Relaxed structures from a DFT study of the gas-phase protolysis RhCl2I + HI → RhClI2 + HCl

They can include metastable forms and fragments. Learned potentials proposed many of the starting structures.

A free molecule (1 Cl, 2 I and 1 Rh atoms, singlet), relaxed in ωB97X-D3(BJ):
4
pbc="F F F"
Rh 0.84 -0.087 0.093
Cl 0.342 0.551 -1.911
I -0.718 -1.955 0.381
I -0.464 1.492 1.438

A free molecule (1 Cl, 2 I and 1 Rh atoms, triplet), relaxed in ωB97X-D3(BJ):
4
pbc="F F F"
Rh -0.246 -0.289 -0.1
Cl -2.324 0.24 -0.566
I 1.648 -1.8 0.362
I 0.921 1.848 0.304

The products' complex (2 Cl, 1 H, 2 I and 1 Rh atoms, triplet), relaxed in ωB97X-D3(BJ):
6
pbc="F F F"
Rh -0.32 0.251 0.25
Cl 0.949 1.284 -1.337
Cl 0.917 -1.784 -0.427
I -1.507 2.32 0.805
I -1.589 -1.02 2.003
H 1.55 -1.051 -1.294

The reactants' complex (2 Cl, 1 H, 2 I and 1 Rh atoms, triplet), relaxed in ωB97X-D3(BJ):
6
pbc="F F F"
Rh 0.54 -0.189 -0.155
Cl 0.585 1.569 1.241
Cl 0.341 -1.953 -1.543
I 3.003 -0.261 -0.263
I -2.106 -0.207 -0.136
H -2.363 1.04 0.856
